Calculated properties

HSE06 predicts that Cd3Mg2S4Te (R3m) has a calculated band-gap energy of 1.44 eV.